formula & symmetry & case & theory & HSE06 band gap of the underlying bands, including spin–orbit coupling [eV] \\
\hline
LiMg$_{2}$GaSe$_{4}$ & Pmn2$_{1}$ & temperature: 900, bands: hse06, carriers: holes, doping: 19 & r²SCAN's bands fitted to HSE06's (with spin-orbit coupling) & 3.37 \\
chalcopyrite ZnSnAs2 & I-42d & - & r²SCAN's bands fitted to HSE06's (with spin-orbit coupling) & 0.71 \\
MgCdGe$_{2}$P$_{4}$ & I$\bar{4}$ & - & r²SCAN's bands fitted to HSE06's (with spin-orbit coupling) & 2.13 \\
AgMg2AlSe4 & I-42m & - & r²SCAN's bands fitted to HSE06's (with spin-orbit coupling) & 2.83 \\